Computed values

With RPBE//rev-vdW-DF2, we obtain for the reaction CH3C(CH2)CHC(CH3)CH2O* + O* → CH3C(CH)CHC(CH3)CH2O* + OH* on the Ru(0001) surface (remark: not checked against measurements) an energy change of the surface reaction, each species adsorbed on its own of 0.13 eV.